When orthorhombic AlMn₆Ti₄Ge (#38) is calculated with PBEsol+DMFT at 600 K with a fixed double counting, paramagnetic, the energy gap from paramagnetic DMFT is 0.0 eV, the DMFT mass enhancement is 2.10, the coefficient of the T-linear electronic heat capacity per formula unit in DMFT is 65.3 mJ/(mol K²), the maximum root-mean-square z component of the instantaneous local moment in DMFT is 2.41 μB and the largest long-lived local moment along one axis in paramagnetic DMFT is 1.20 μB.
We ran the RPA on a reaction (on r2SCAN's orbitals) on orthorhombic ZrScCuS₄ (#74) (reaction: anode_Li) and found that its average potential for lithium uptake down to 0.05 V in the random phase approximation is 0.98 V.